Simulation summary

BiTlSeTe (P-6m2)
functional: PBEsol
lowest zone-centre optic mode frequency (negative when imaginary): 26.94 1/cm

HfVSeTe3 (Pm)
functional: r2SCAN
electronic DOS in a window of about ±0.2 eV centered on the Fermi energy: 0.355 states/eV per atom
near-E_F spin polarization: 44.41 %
highest spin moment of any atom: 1.784 μB

GaBAs2 (P-4m2)
functional: optB88-vdW
computed VBM–CBM gap: 0.74 eV

2H-stannic sulfide, sheared by +1.2% between the [1-100] and [11-20] axes
functional: LDA
remark: doubtful
conduction-band effective mass: 0.42 mₑ

Li2BaGeSTeSe2 (Cm)
functional: LDA
volume per atom: 24.9 Å^3/atom

delafossite LaCuO2 (R-3m), +1.5% biaxial strain in the (11-20) plane
functional: HSE06
computed VBM–CBM gap: 3.85 eV

MgTi4Co5 (P4/mmm)
functional: LDA
formation energy from the elements: -0.41 eV/atom

HgCd3S4 (R3m)
functional: r2SCAN
incompressibility: 61 GPa

AgYPo2 (R-3m)
functional: PBEsol
G_VRH: 16.75 GPa
polycrystalline Young's modulus (Hill): 45.45 GPa
C11: 83.05 GPa
C12: 36.07 GPa
C13: 41.99 GPa

Zr3SeTe5 (P3m1)
functional: MACE-MPA-0 (machine-learned potential)
remark: doubtful: it includes the strain energy of another functional's geometry
formation energy from the elements: -0.97 eV/atom

FeZn5Cd (Ama2)
functional: SevenNet-l3i5 (machine-learned potential)
formation energy from the elements: 0.02 eV/atom

Hf2CrSi2 (C2/m)
functional: r2SCAN
remark: doubtful: it includes the strain energy of another functional's geometry
formation energy from the elements: -0.63 eV/atom

Hg4Zn2SeTe5 (Cm)
functional: PET-MAD-S 1.6 (machine-learned potential)
incompressibility: 42 GPa

Mn2FePtNi2 (P4mm)
functional: LDA+SOC
net spin moment: 1.87 μB/atom

1T-platinum disulphide
functional: LMBJ
remark: doubtful
hole effective mass (harmonic mean over directions): 0.661 mₑ

Cu3InSnBi (R3)
functional: PET-OMAD-S (machine-learned potential)
remark: without LO-TO splitting
highest optical phonon frequency at Γ: 212 1/cm

LaY3Zn3Ga (R-3m), 25% unlike-species pairs, R-3m ordering
functional: PBEsol
electronic DOS in a window of about ±0.4 eV centered on the Fermi energy: 0.843 states/eV per atom
relative energy taking the R3m atomic ordering with 50% unlike-species pairs as zero: -3.209 meV/atom

Ag2Ga2STe3 (Pm), P1 order with 50% unlike pairs
functional: HSE06
remark: doubtful: it includes the strain energy of another functional's geometry
total energy with respect to the C2-ordered phase: 126.8 meV/atom

Na2ZnBr4 (Cmmm), +1% biaxial strain in the (001) plane
functional: PBEsol
remark: doubtful
hole effective mass (harmonic mean over directions): 1.116 mₑ

Ni2In-type MnFeGe (P63/mmc), +2% uniaxial strain along [1-100]
functional: r2SCAN
net spin moment: 1.77 μB/atom

Li4IrO4 (I4/m)
functional: HSE06
remark: not the ground state
G_VRH: 31.48 GPa
polycrystalline Young's modulus (Hill): 81.88 GPa
C11: 93.64 GPa
C12: 47.60 GPa
C13: 58.02 GPa
C33: 105.1 GPa

Zr3VCN3 (P4/mmm)
functional: r2SCAN+SOC
remark: not the ground state
electronic DOS in a window of about ±0.2 eV centered on the Fermi energy: 0.340 states/eV per atom
highest spin moment of any atom: 1.816 μB
largest magnitude of the atomic orbital moment μ_L: 0.028 μB

Sr3Li2Zn2As4 (P-3m1)
functional: LDA
electronic DOS in a window of about ±0.4 eV centered on the Fermi energy: 0.048 states/eV per atom

MoSi3C4 (Pmm2), Pmm2 order
functional: HSE06
electronic DOS in a window of about ±0.4 eV centered on the Fermi energy: 0.162 states/eV per atom